Computed values

## Ta$_3$NbO$_8$ [P2/m, no. 10]
r2SCAN results
remark: doubtful: it includes the strain energy of another functional's geometry
formation enthalpy: -2.8 eV atom⁻¹

## diamond (carbon)
PBE0 results
calculated bandgap: 6.1 eV
experiment: band gap = 5.48 eV (diamond, 298 K)